Simulation summary

| crystal | symmetry | case | functional | calculated band gap Eg [eV] | lab value |
|---|---|---|---|---|---|
| MgPb2S2Se | Imm2 | +1.5% biaxial strain in the (100) plane | optB86b-vdW | 0.70 | - |
| AlN | Fm-3m | - | PBE+SOC | 4.44 | AlN (P63mc): band gap 6.23 eV (300 K) |